InGaSrS$_4$ [P4/nbm, no. 125]
functional: r²SCAN
E$_f$: -1.28 eV atom⁻¹

SnIn$_2$SrO$_6$ [R3, no. 146]
functional: r²SCAN
E$_f$: -2.09 eV atom⁻¹

VSnS2Se2 [P-3m1]
functional: BEEF-vdW
E$_f$: -0.52 eV atom⁻¹

PtPd$_5$V$_2$ [I4/mmm, no. 139]
functional: SCAN
remark: doubtful: it includes the strain energy of another functional's geometry
E$_f$: -0.36 eV atom⁻¹

Cs4CuAu2Ag [Pmm2]
functional: r²SCAN
E$_f$: -0.10 eV atom⁻¹

HfSnO [P3m1]
functional: DFT-LDA
E$_f$: -1.75 eV atom⁻¹

PdCs$_2$H$_6$ [Fm-3m, no. 225]
functional: GGA-PBEsol
E$_f$: -0.29 eV atom⁻¹

Ga$_3$In$_2$As$_4$Sb [R3m, no. 160]
functional: r²SCAN
E$_f$: -0.32 eV atom⁻¹

TaSn$_3$Se$_6$Te$_2$ [P2/m, no. 10]
functional: r2SCAN+rVV10
E$_f$: -0.44 eV atom⁻¹

BaSrHf2O6 [R3]
functional: HSE
E$_f$: -3.36 eV atom⁻¹

PtSnHfS$_6$ [P312, no. 149]
functional: rVV10
E$_f$: -0.82 eV atom⁻¹

NiBiIn4 [P4/mmm]
functional: GGA-PBEsol
E$_f$: -0.03 eV atom⁻¹

Tl$_2$MgCaBrCl$_5$ [P1, no. 1]
functional: r²SCAN
E$_f$: -1.92 eV atom⁻¹

ZnBa$_2$O$_3$ [C2/c, no. 15]
functional: DFT-LDA
remark: doubtful: it includes the strain energy of another functional's geometry
E$_f$: -2.52 eV atom⁻¹

MgZn2S3 [P3m1]
functional: GGA-PBEsol
E$_f$: -1.00 eV atom⁻¹

CuNiCo [P4mm, no. 99]
functional: SevenNet-0 (machine-learned potential)
E$_f$: 0.11 eV atom⁻¹

Ni$_5$Pt [Cmmm, no. 65]
functional: PET-OMat-S (machine-learned potential)
E$_f$: -0.04 eV atom⁻¹

Zn$_3$Ir$_6$Mo$_2$Cr [Cmmm, no. 65]
functional: optB86b-vdW
remark: doubtful: it includes the strain energy of another functional's geometry
E$_f$: -0.27 eV atom⁻¹

Ir$_4$ZrHf$_3$As$_4$ [P-43m, no. 215]
functional: r²SCAN
E$_f$: -1.02 eV atom⁻¹

Au$_2$CaP [Cm, no. 8]
functional: PET-OMat-S (machine-learned potential)
E$_f$: -0.63 eV atom⁻¹

K2Na2HgAs2 [R-3m]
functional: r²SCAN
E$_f$: -0.52 eV atom⁻¹

CdBaS$_2$ [R-3m, no. 166]
functional: rMS-RPBEl
E$_f$: -1.23 eV atom⁻¹

Zr3SeS [Cmcm]
functional: rVV10
E$_f$: -1.15 eV atom⁻¹

Hf2ZrMoN4 [Pmmm]
functional: GGA-PBEsol
E$_f$: -1.50 eV atom⁻¹

KRbS [Pnma, no. 62]
functional: MACE-MPA-0 (machine-learned potential)
E$_f$: -1.03 eV atom⁻¹

Al$_2$CaO$_4$ [P6$_3$22, no. 182]
functional: GGA-PBEsol
E$_f$: -2.95 eV atom⁻¹
measured: Al2CaO4 (amorphous): formation enthalpy = -550 kcal/mol

Pb$_3$Sn$_2$Si$_3$ [Amm2, no. 38]
functional: N12
E$_f$: 0.42 eV atom⁻¹

Zn$_3$Ag$_2$Sc$_3$ [P-62m, no. 189]
functional: rev-vdW-DF2
remark: doubtful: it includes the strain energy of another functional's geometry
E$_f$: -0.23 eV atom⁻¹

Ti$_2$Pt$_2$GeSn [R3m, no. 160]
functional: RPA@r2SCAN
E$_f$: -0.87 eV atom⁻¹

HfBaS$_3$ [R-3c, no. 167]
functional: MS1
E$_f$: -1.96 eV atom⁻¹

Al$_5$As$_4$Sb [Imm2, no. 44]
functional: r2SCAN+D3(BJ)-ATM
E$_f$: -0.52 eV atom⁻¹

Sn$_2$CP$_4$ [Aea2, no. 41]
functional: r²SCAN
E$_f$: 0.39 eV atom⁻¹